First-principles data

reaction Mo(N(CH3)2)2* + H* → Mo(N(CH3)2)* + HN(CH3)2* on Si-terminated Mo5Si3(110) by optB88-vdW//rev-vdW-DF2 (remark: this method puts whole depositions too far uphill) → reaction energy relative to isolated adsorbed species, without coadsorbate interactions 0.29 eV
acac(ads) + CH3OH(ads) → Hacac(ads) + CH3O(ads) on Rh(211), Hacac: acetylacetone (enol), acac: acetylacetonate by RPBE//rev-vdW-DF2 (remark: not checked against measurements) → reaction energy relative to isolated adsorbed species, without coadsorbate interactions -0.19 eV
amorphous HfAl2O5, reaction Hf-O + H2O → Hf-OH + H-O of one molecule with one Hf-O bond, lowest found in a search over such bonds by PBE0-D3(BJ) on r2SCAN+rVV10 geometries (remark: the same calculation in r2SCAN+rVV10 missed its lab check on reaction energies; a learned potential made the glass; the search is unsure in glasses with a metal; the attacked bond doesn't fully break) → ΔrE relative to the infinitely separated molecule and glass, negative if exoergic -1.35 eV
clean (110) surface of copper, etch step XeF2(g) → F (on 2 Cu) + XeF (on 2 Cu) (XeF2 breaking its Xe-F bond), lateral cell area of 1.08 nm² by rev-vdW-DF2//r2SCAN+rVV10 (remark: not checked against measurements) → reaction energy ΔEr from the isolated reactants to the product -2.35 eV
the reaction SiF3I* → SiF2I* + F* on Si-terminated C49-TiSi2(021) (axes a < c < b) by RPBE//rev-vdW-DF2 (remark: not checked against measurements; a pose with a barely broken bond is lower) → reaction energy relative to isolated adsorbed species, without coadsorbate interactions -0.21 eV
reaction Al(iPr-amd)(CH3)* → Al(iPr-amd)* + CH3* on Al/Ni-terminated NiAl(110), iPr-amd: N,N'-diisopropylacetamidinate by rev-vdW-DF2 (remark: this method puts whole depositions too far uphill) → reaction energy relative to isolated adsorbed species, without coadsorbate interactions 0.39 eV
decomposition of adsorbed Ti(NH3)F4 to adsorbed TiF4 and adsorbed NH3 on N/Ti-terminated TiN(100) by optB88-vdW//rev-vdW-DF2 (remark: this method puts whole depositions too far uphill) → reaction energy relative to isolated adsorbed species, without coadsorbate interactions 0.22 eV
Mo(NH3)I* decomposition to Mo(NH2)I* + H* over Mo/N-terminated β-Mo2N(001) by r2SCAN+rVV10//rev-vdW-DF2 (remark: this method puts whole depositions too far uphill; the program warned about an electronic state) → reaction energy relative to isolated adsorbed species, without coadsorbate interactions -0.93 eV
a-SiO2 (normal density, bond-switching model), reaction Si-O + HF → Si-F + H-O of one molecule with one Si-O bond, site selected as typical, Si–O distance 1.62 Å, first shell of 4 O for the attacked Si and 2 Si for the leaving O, Si–O–Si = 157° by r2SCAN+rVV10 (remark: this method missed its lab check on reaction energies; the glass is a bond-switching model) → ΔrE relative to the infinitely separated molecule and glass, negative if exoergic 0.09 eV
scission of RhI3* into RhI2* and I* on Si-terminated MnP-type RhSi(011) (cell axes ordered b < a < c) by r2SCAN+rVV10//rev-vdW-DF2 (remark: this method puts whole depositions too far uphill) → reaction energy relative to isolated adsorbed species, without coadsorbate interactions -0.42 eV
the reaction (Cp)* → CHCHCHCHCH* on Si-terminated NbSi2(10-12) by optB88-vdW//rev-vdW-DF2 (remark: not checked against measurements) → reaction energy relative to isolated adsorbed species, without coadsorbate interactions -0.27 eV
*CH3CH2CH2C → *CH3CH2CHC + *H on CoSi2(111) (Si-terminated) by rev-vdW-DF2 (remark: not checked against measurements) → reaction energy relative to isolated adsorbed species, without coadsorbate interactions -0.10 eV
elementary step C2H2* + * → CHC* + H* on Mo(321) by optB88-vdW//rev-vdW-DF2 (remark: not checked against measurements) → reaction energy relative to isolated adsorbed species, without coadsorbate interactions -0.28 eV
bare Ru(0001), reaction SiH3* → SiH2* + H* (further dissociation; following SiH4 → SiH3* + H*; the grafted Si is bonded to three Ru of the surface), 1.01 nm² cell by RPBE//r2SCAN+rVV10 (remark: not checked against measurements; other bonds change too; the initial surface has a lower form) → ΔrE -0.22 eV
bare Pt(111), reaction HfCpCl3 → C5H4Cl3Hf* + H* (by C-H scission; HfCpCl3 = trichloro(cyclopentadienyl)hafnium), 1.07 nm² cell by rev-vdW-DF2//r2SCAN+rVV10 (remark: not checked against measurements; its electronic state is in doubt) → reaction energy to the adsorbed products relative to the separated reactants (annealed surface) -1.55 eV
dissociation of SiN(C(CH3)(NCH3))(CH3)* into Me-amd* and Si* on the Ir(111) surface, Me-amd: N,N'-dimethylacetamidinate by RPBE//rev-vdW-DF2 (remark: not checked against measurements) → reaction energy relative to isolated adsorbed species, without coadsorbate interactions -0.04 eV
the reaction Al(C2H5)2Cl* → Al(C2H5)2* + Cl* on Al-terminated Al3Ta(110) by RPBE//rev-vdW-DF2 (remark: this method puts whole depositions too far uphill) → reaction energy relative to isolated adsorbed species, without coadsorbate interactions 0.24 eV
H-terminated Si(100)-(2×1), one H per surface dimer atom, reaction RuCpEt(CO)2 → Ru(C5H5)(CO)2* + Et* (opening one of the surface's Si-Si bonds; RuCpEt(CO)2 = dicarbonyl(cyclopentadienyl)(ethyl)ruthenium), lateral cell area: 1.18 nm² by r2SCAN+rVV10 (remark: not checked against measurements) → ΔE, separated reactants → adsorbed products -1.31 eV
dissociation of adsorbed NH3 into adsorbed NH2 and H on the Al/Sc-terminated Al3Sc(111) surface by RPBE//rev-vdW-DF2 (remark: not checked against measurements) → reaction energy relative to isolated adsorbed species, without coadsorbate interactions -0.22 eV
SiCl3CH3* → SiCl2CH3* + Cl* on the Si-terminated tetragonal WSi2(112) surface by optB88-vdW//rev-vdW-DF2 (remark: not checked against measurements) → reaction energy relative to isolated adsorbed species, without coadsorbate interactions -1.34 eV
H-covered Ge(001)-(2×1) with one P atom as the other half of the first atom's dimer, reaction H* + H* → H2(g) (recombinative desorption) at neighbouring atoms of two dimers in one row (Ge-H and Ge-H), no H on P, 2.56 nm² surface cell by HSE06-D3(BJ)//r2SCAN+rVV10 (remark: not checked against measurements) → reaction energy ΔEr to the isolated products 1.53 eV, ΔE_rxn (adsorbed products, before desorption) 1.43 eV, energy of desorption of the gaseous product 0.10 eV
decomposition of adsorbed Co(CO)(NO) to adsorbed Co(CO) and adsorbed NO on Co/Si-terminated CoSi(100) by rev-vdW-DF2 (remark: this method puts whole depositions too far uphill) → reaction energy relative to isolated adsorbed species, without coadsorbate interactions 0.58 eV
the reaction H2* + Cl* → HCl* + H* on W(110) by RPBE//rev-vdW-DF2 (remark: not checked against measurements) → reaction energy relative to isolated adsorbed species, without coadsorbate interactions 1.17 eV
low-k organosilicate glass (SiCOH) with a 2:3 CH3:Si ratio (Si27C18O45H54 supercell), reaction Si-O + H2S → Si-SH + H-O of one molecule with one Si-O bond, attack at Si bearing 3 O and 1 C, leaving O attached to 2 Si with a bond angle of 134°, at one 1.64 Å bond selected for a low-energy product by r2SCAN+rVV10 (remark: this method missed its lab check on reaction energies; the glass is a bond-switching model; includes a lasting rearrangement of the glass) → ΔrE relative to the infinitely separated molecule and glass, negative if exoergic 0.17 eV